Computed values

Formula & System & Functional & Remark & Result \\
\hline
a shorted capacitor of polar (Pca21) Hf0.5Zr0.5O2 (001) between Ti-ended TiN(111) electrodes & 8 cation planes thick, ordered alloy, rock-salt TiN strained to fit the film, single domain, polarization counted from cubic fluorite, with Si in place of all the outermost cations at its top interface, polarized toward the top interface, at the interface that the polarization points away from & r²SCAN+rVV10 & not checked against measurements; an interface reacted & d(outermost film cations–first electrode plane) 2.77 Å; buckling of the first electrode layer 0.13 Å; σ$_{Bader}$ (electrode half next to the interface) 6.12 e/nm²; Bader atomic charge averaged over the film's outermost O atoms -1.40 e; signed distance from the film's outermost cation plane to its outermost oxygen atom (outward positive) 1.64 Å \\
ferroelectric o-phase (Pca21) ZrO$_{2}$ (001) layer between two grounded W (110) contacts & 8 cation planes thick, bcc W strained to fit the film, abrupt single-domain model, polarization counted from cubic fluorite, with 1/2 O removed and 1/2 F added for each outermost cation at its top interface, polarized away from the top interface, at the interface that the polarization points away from & r²SCAN+rVV10 & not checked against measurements & d(outermost film cations–first electrode plane) 2.98 Å; buckling of the first electrode layer 0.31 Å; σ$_{Bader}$ (electrode half next to the interface) 1.46 e/nm²; Bader atomic charge averaged over the film's outermost F atoms -0.79 e; Bader atomic charge averaged over the film's outermost O atoms -1.28 e; signed distance from the film's outermost cation plane to its outermost fluorine atom (outward positive) 1.06 Å \\
(0001)-oriented wurtzite Al$_{0.67}$Sc$_{0.33}$N between shorted (110)-oriented molybdenum electrodes & 8 cation planes thick, ordered alloy with zigzag chains of the rarer cation, bcc Mo strained to fit the film, abrupt single-domain model, with 1/3 N removed for each outermost cation at its top interface, polarized toward the top interface, at the interface that the polarization points away from & r²SCAN+rVV10 & not checked against measurements & d(outermost film cations–first electrode plane) 2.55 Å; buckling of the first electrode layer 0.28 Å; σ$_{Bader}$ (electrode half next to the interface) 3.26 e/nm²; Bader atomic charge averaged over the film's outermost N atoms -2.01 e; signed distance from the film's outermost cation plane to its outermost nitrogen atom (outward positive) 0.86 Å \\